{"formula": "Tl3BiS4", "sg": "I4/mmm", "xc": "PET-MAD-S 1.6 (machine-learned potential)", "Voigt–Reuss–Hill shear modulus [GPa]": 17.34, "aggregate Young's modulus Y (VRH) [GPa]": 46.42, "C11 [GPa]": 89.61, "C12 [GPa]": 47.01, "C13 [GPa]": 25.43, "C33 [GPa]": 67.06}
{"formula": "GeIrPtSi", "sg": "Pmc21, no. 26", "xc": "MACE-MPA-0 (machine-learned potential)", "Voigt–Reuss–Hill shear modulus [GPa]": 70.74, "aggregate Young's modulus Y (VRH) [GPa]": 187.0, "isotropic Poisson ratio (VRH)": 0.322, "longitudinal wave velocity of the polycrystalline aggregate [km/s]": 4.551, "isotropic aggregate V_S [km/s]": 2.333, "Debye temperature Θ_D from the average sound velocity [K]": 311.4}
{"formula": "Ag2Sc3Zn3", "sg": "P-62m, no. 189", "xc": "PET-OMAD-S (machine-learned potential)", "Voigt–Reuss–Hill shear modulus [GPa]": 28.91, "aggregate Young's modulus Y (VRH) [GPa]": 77.60, "C11 [GPa]": 117.5, "C12 [GPa]": 62.82, "C13 [GPa]": 71.43, "C33 [GPa]": 93.09}
{"formula": "CdHg3Zn2S6", "sg": "P3m1", "xc": "Stillinger-Weber (force field)", "Voigt–Reuss–Hill shear modulus [GPa]": 30.38, "aggregate Young's modulus Y (VRH) [GPa]": 80.87, "C11 [GPa]": 124.0, "C12 [GPa]": 58.86, "C13 [GPa]": 56.03, "C33 [GPa]": 128.4}
{"formula": "O6P2Ra", "sg": "P-31m, no. 162", "xc": "GGA-PBEsol", "Voigt–Reuss–Hill shear modulus [GPa]": 75.98, "aggregate Young's modulus Y (VRH) [GPa]": 193.4, "C11 [GPa]": 324.1, "C12 [GPa]": 94.65, "C13 [GPa]": 57.39}
{"formula": "ordered Al0.75In0.25Te", "sg": "Pm-3m, no. 221", "xc": "PET-OMAD-S (machine-learned potential)", "Voigt–Reuss–Hill shear modulus [GPa]": 26.01, "aggregate Young's modulus Y (VRH) [GPa]": 67.20, "highest Gamma-point phonon wavenumber of the calculated cell [cm-1]": 157.9, "mixing energy relative to InTe and AlTe in the Fm-3m structure [meV/atom]": 29.70, "isotropic Poisson ratio (VRH)": 0.292, "longitudinal wave velocity of the polycrystalline aggregate [km/s]": 3.923}
{"formula": "La2O8ScY", "sg": "Cm, no. 8", "xc": "MACE-MPA-0+D3(BJ) (machine-learned potential)", "Voigt–Reuss–Hill shear modulus [GPa]": 42.23, "aggregate Young's modulus Y (VRH) [GPa]": 115.2, "highest Gamma-point phonon wavenumber of the calculated cell [cm-1]": 859.4, "mixing energy relative to LaYO4 and LaScO4 in the Cm structure [meV/atom]": 2.526, "isotropic Poisson ratio (VRH)": 0.364, "longitudinal wave velocity of the polycrystalline aggregate [km/s]": 6.006}
{"formula": "CaAgBi", "sg": "F-43m", "xc": "PET-OMAD-S (machine-learned potential)", "Voigt–Reuss–Hill shear modulus [GPa]": 23.24, "aggregate Young's modulus Y (VRH) [GPa]": 59.80, "C11 [GPa]": 69.75, "C12 [GPa]": 35.25, "C44 [GPa]": 28.37, "isotropic Poisson ratio (VRH)": 0.287}
{"formula": "CdMgPd3Si", "sg": "R3m, no. 160", "xc": "MACE-MPA-0 (machine-learned potential)", "Voigt–Reuss–Hill shear modulus [GPa]": 46.24, "aggregate Young's modulus Y (VRH) [GPa]": 122.5, "C11 [GPa]": 179.8, "C12 [GPa]": 77.33, "C13 [GPa]": 78.80, "C33 [GPa]": 222.0}
{"formula": "CuLa2LiZn4", "sg": "Amm2, no. 38", "xc": "PET-MAD-S 1.6 (machine-learned potential)", "Voigt–Reuss–Hill shear modulus [GPa]": 20.25, "aggregate Young's modulus Y (VRH) [GPa]": 54.14, "isotropic Poisson ratio (VRH)": 0.337, "longitudinal wave velocity of the polycrystalline aggregate [km/s]": 3.549, "isotropic aggregate V_S [km/s]": 1.761, "Debye temperature Θ_D from the average sound velocity [K]": 219.1}
{"formula": "Ti2WZr", "sg": "P4/mmm, no. 123", "xc": "PET-OMat-S (machine-learned potential)", "Voigt–Reuss–Hill shear modulus [GPa]": 28.75, "aggregate Young's modulus Y (VRH) [GPa]": 79.31, "C11 [GPa]": 170.3, "C12 [GPa]": 89.60, "C13 [GPa]": 86.49, "C33 [GPa]": 129.2}
{"formula": "SnSi4C5", "sg": "I-4m2", "xc": "PET-OMAD-S (machine-learned potential)", "Voigt–Reuss–Hill shear modulus [GPa]": 145.7, "aggregate Young's modulus Y (VRH) [GPa]": 350.2, "C11 [GPa]": 428.0, "C12 [GPa]": 34.54, "C13 [GPa]": 123.7, "C33 [GPa]": 342.6}
{"formula": "Ba2ScSbO6", "sg": "Fm-3m", "xc": "PET-OMAD-S (machine-learned potential)", "Voigt–Reuss–Hill shear modulus [GPa]": 91.67, "aggregate Young's modulus Y (VRH) [GPa]": 227.0, "C11 [GPa]": 263.2, "C12 [GPa]": 85.16, "C44 [GPa]": 93.48, "isotropic Poisson ratio (VRH)": 0.238}
{"formula": "Al2Cd2O5", "sg": "R3m, no. 160", "xc": "MACE-MPA-0 (machine-learned potential)", "Voigt–Reuss–Hill shear modulus [GPa]": 31.43, "aggregate Young's modulus Y (VRH) [GPa]": 87.55, "C11 [GPa]": 164.8, "C12 [GPa]": 121.3, "C13 [GPa]": 92.80, "C33 [GPa]": 307.4}
{"formula": "Cs2Li2MgZnS4", "sg": "C222", "xc": "GGA-PBEsol", "Voigt–Reuss–Hill shear modulus [GPa]": 20.08, "aggregate Young's modulus Y (VRH) [GPa]": 49.40, "highest Gamma-point phonon wavenumber of the calculated cell [cm-1]": 453.4, "mixing energy relative to CsLiMgS2 and CsLiZnS2 in the I-4m2 structure [meV/atom]": 2.796, "isotropic Poisson ratio (VRH)": 0.230, "longitudinal wave velocity of the polycrystalline aggregate [km/s]": 4.006}
{"formula": "Au7Pd2", "sg": "P-31m, no. 162", "xc": "PET-OMat-S (machine-learned potential)", "Voigt–Reuss–Hill shear modulus [GPa]": 20.95, "aggregate Young's modulus Y (VRH) [GPa]": 59.92, "C11 [GPa]": 174.7, "C12 [GPa]": 126.5, "C13 [GPa]": 124.7, "C33 [GPa]": 187.0}